Li1 Pb1 Ru1 Ta1 in F-43m was studied in SCAN, where its ΔH_f equals -0.15 eV per atom.
Within DFT-HSE06, P4 V1 Zr3 in P3m1 is found to have a ΔH_f of -1.33 eV per atom.
Al2 O5 Zr1 in Cmcm (+0.5% biaxial strain in the (001) plane) was studied in GW (G₀W₀@r²SCAN), where its calculated bandgap energy equals 7.14 eV.
Within DFT-PBEsol, Al3 Hf2 Ti2 in P6/mmm (remark: without LO-TO splitting) is found to have a highest-frequency Γ mode without LO–TO splitting of 464 1/cm.
Na2InGaSe4 in I-4 was studied in HISS, where its calculated min. direct gap equals 2.959 eV.
ordered W0.5Mo1.5Ta in Cmm2 was studied in DFT-HSE06, where its bulk elastic modulus equals 263 GPa.
Within DFT (LDA), Al3 Ga1 N3 P1 in Cm (-1.5% biaxial strain in the (010) plane) is found to have a strain energy of 4.791 meV atom⁻¹ and an average in-plane stress (tensile positive) of -4.330 GPa.
HgPbS2 in P-4m2 (at 1.5 GPa) was studied in N12, where its lowest ω_opt(Γ) (< 0 if imaginary) equals 26.45 1/cm.